First-principles data

Within rMS-RPBEl, the Sn<sub>Pt</sub> defect in orthorhombic platinum silicide (substitution level 1/16) (remark: doubtful: it includes the strain energy of another functional's geometry) is found to have a substitutional energy of 4.30 eV.
The B<sub>C</sub> defect in Nb<sub>2</sub>CN (space group P6<sub>3</sub>/mmc, #194) (substitution level 1/8) was studied in HSE (remark: doubtful: it includes the strain energy of another functional's geometry), where its substitutional energy equals 0.20 eV.
F substituting for C (next to 2 Hf, 1 Mo and 3 Zr) in HfZr2MoC4 (space group P-1) (1 in 16) was studied in GGA-PBEsol, where its substitutional energy equals -2.91 eV.
Within GGA-PBEsol, the O<sub>N</sub> defect (5-fold site) in Nb<sub>4</sub>N<sub>5</sub> (space group I4/m, #87) (substitution level 1/20) is found to have a substitutional energy of -1.81 eV.
The Ag<sub>Rh</sub> defect in V<sub>3</sub>RhAu (space group I4mm, #107) (substitution level 1/5) was studied in MACE-MPA-0 (machine-learned potential), where its substitutional energy equals 1.26 eV.
The La<sub>Zr</sub> defect in AlB2-type zirconium diboride (substitution level 1/8) was studied in DFT-LDA (remark: doubtful: it includes the strain energy of another functional's geometry), where its substitutional energy equals 4.23 eV.
The Ge<sub>Al</sub> defect in Zr<sub>5</sub>Al<sub>3</sub>N (space group P6<sub>3</sub>/mcm, #193) (substitution level 1/12) was studied in r²SCAN, where its substitutional energy equals -1.17 eV.
Within PET-MAD-S 1.6 (machine-learned potential), the Ta<sub>Sc</sub> defect in Sc<sub>2</sub>TiNbGe<sub>2</sub> (space group P-4m2, #115) (substitution level 1/8) is found to have a substitutional energy of 1.21 eV.